Calculated properties

According to r2SCAN+rVV10, anatase TiO2 with 2 Y for Ti and 1 Mo for Ti in 16 formula units (lowest arrangement found, stress-free, space group P1) (remark: not checked against measurements) has a mean bond length of Ti of 1.938 Å, a shortest bond of Ti of 1.744 Å, an effective coordination number of Ti of 5.6, a largest displacement of Ti from its ideal site of 0.28 Å, a mean bond length of Mo of 1.871 Å and a shortest bond of Mo of 1.735 Å. According to HSE06 at r2SCAN's lattice, the In-N pair (In_{Sn}–N_{O}) in rutile SnO₂ (#136) (charge +4, C1 symmetry, local vibrational mode: the highest of 4, mainly a stretch of O-N) (remark: its lab check passed, but had no case like this) has a harmonic wavenumber of 1383 cm-1. At the harmonic transition-state theory on optB88-vdW//rev-vdW-DF2 level, W(CH₃)₆(a) → W(CH₂)(CH₃)₅(a) + H(a) on Si-terminated t-WSi₂(112) predosed to a coverage of 4.8 I atoms/nm² (1.24 nm² surface supercell) (remark: the same calculation in rev-vdW-DF2 missed its lab check on clean surfaces' barriers; the surface itself rearranges; the layer rearranges into a higher form than its reference, and a lower one may exist; a lower path, on which other bonds change too, may exist; only an estimate, as no saddle converged; may be too fast, as any rise to the separated fragments isn't counted) shows a log10 of the forward rate constant in s⁻¹ (200 °C) of -13.0, a log10 of the forward rate constant in s⁻¹ (300 °C) of -8.7, a log10 of the forward rate constant in s⁻¹ (400 °C) of -5.6 and a log10 of the reaction probability per collision from the gas (300 °C, if the layer doesn't block it) of -20.9. According to r2SCAN+rVV10, Sn_1 on W(100) (remark: this method missed its lab check on barriers; the slab's magnetism may be an artefact) has a hopping diffusion barrier in the easiest direction of 1.271 eV, a hopping diffusion barrier in the second easiest direction of 1.563 eV and a barrier for exchange with a surface atom of 1.882 eV. At the ωB97M-V/SMD//B3LYP-D4 with no outer waters level, [Sb(C₆H₄O₇)(H₂O)₂]- (solvent: water) (roughly square pyramidal, singlet, ligand bound by 1 alcohol O and 2 carboxyl O; ligand, in any protonation state: citrate) shows a HOMO energy of -9.572 eV, a LUMO energy (may be a diffuse state) of 0.734 eV, a continuum solvation energy of -391.6 kJ/mol and a dipole moment (about the center of mass) of 21.52 D. According to TASK, a silicon dangling-bond site (two N and one O back-bonds) occupied by As, near the interface of a Si₂N₂O layer on Si(001) (depth in a-Si₂N₂O = 3.4 Å, relative to interface 2) (remark: one site in one model; shallow levels aren't counted) has a stable charge across the gap of Si of 0.00 e. At the LAK on r2SCAN geometries level, a Ga atom (bonded to 4 O; 3.94 Å from the defect) at an O vacancy holding one H (charge +1; as H on metal; the missing O was bonded to 1 In and 2 Ga; nearest metals Ga at 1.8 Å, Ga at 2.0 Å, In at 2.6 Å, In at 3.3 Å and In at 3.3 Å) in amorphous In-Ga oxide (In:Ga = 2:1) (remark: such values missed their lab check; a learned potential made the glass) shows a quadrupole coupling C_Q of ⁷¹Ga of 28.8 MHz. At the DD-r2SCAN level, vanadium (V, which isn't a vacancy) on Zn's site in zinc-blende ZnS (F-43m) (in its lowest form at each charge) (remark: not checked against measurements) shows a transition level above valence band (+1/0) of 1.90 eV, a pressure coefficient of the transition level's height above the valence band (+1/0) of 1 meV/GPa and a pressure coefficient of the transition level's depth below the conduction band (+1/0) of 61 meV/GPa.